DFT results

compound, symmetry, system, method, remark, result
VSiP, P4/nmm, using the TaSiP cell parameters, HSE06, -, density of states within about 0.2 eV of the Fermi level 0.128 states/eV per atom
VCrPt6 intermetallic, P4/mmm, -1.5% isotropic strain within the (001) plane, HSE06, -, "mean in-plane stress, positive in tension -4.873 GPa"
Ga2Al4As5P, P3m1, -, SevenNet-l3i5 (machine-learned potential), -, formation energy -0.46 eV/atom
SrLi2O2, I41/amd, -, MACE-MPA-0 (machine-learned potential), -, elastic constant C44 36.96 GPa; Poisson's ratio (Hill average) 0.252; longitudinal speed of sound in a polycrystal 5.897 km/s; transverse speed of sound in a polycrystal 3.397 km/s; elastic Debye temperature 464.9 K
Ba3MnSb2O6, P-3m1, -, PBEsol+SOC, -, "density of states within about 0.4 eV of the Fermi level 0.211 states/eV per atom; largest spin moment on one atom 4.200 μB; largest orbital moment on one atom, in size 0.006 μB"
tantalum telluride Ta6Te, C2/c, -, r2SCAN, -, density of states within about 0.4 eV of the Fermi level 0.611 states/eV per atom; shear modulus (Hill average) 47.96 GPa; Young's modulus (Hill average) 129.4 GPa; Poisson's ratio (Hill average) 0.349; longitudinal speed of sound in a polycrystal 3.757 km/s; transverse speed of sound in a polycrystal 1.810 km/s
AlPO2Se2, P1, -, PBEsol, -, calculated band gap 2.35 eV
tin telluride SnTe2, Pa-3, -3% isotropic strain within the (111) plane, r2SCAN, -, volume 36.0 Å³/atom
In4NAsBi2, P3m1, using the In4NAsSb2 cell parameters, r2SCAN, -, mean distance to the nearest neighbour 2.517 Å; mean distance from the Bi site to its 4 nearest neighbours 2.820 Å
Lu3Ru2Zn4 intermetallic, C2/m, -, PET-OMat-S (machine-learned potential), -, shear modulus (Hill average) 31.60 GPa; Young's modulus (Hill average) 83.66 GPa; Poisson's ratio (Hill average) 0.324; longitudinal speed of sound in a polycrystal 3.522 km/s; transverse speed of sound in a polycrystal 1.799 km/s; elastic Debye temperature 226.2 K
barium ruthenium sulfide Ba3RuS6, R-3c, -, r2SCAN, -, formation energy -1.37 eV/atom
Zr4CN, Cmmm, -, MACE-MPA-0 (machine-learned potential), without LO-TO splitting, highest zone-center phonon frequency 460 cm-1
tantalum tungsten carbide Ta3WC3, R3m, -, r2SCAN, -, volume 12.1 Å³/atom
CsCl-type SrTe, Pm-3m, -, HSE06+BSE, -, median energy of the optical transitions 4.263 eV
sodium copper lanthanum antimonide NaCu2LaSb2, P-3m1, -, PET-OMAD-S (machine-learned potential), -, elastic constant C44 22.18 GPa; Poisson's ratio (Hill average) 0.215; longitudinal speed of sound in a polycrystal 3.430 km/s; transverse speed of sound in a polycrystal 2.066 km/s; elastic Debye temperature 238.8 K
cadmium tin zinc telluride CdSnZn2Te4, I-4, -, PBEsol, -, median energy of the optical transitions 3.360 eV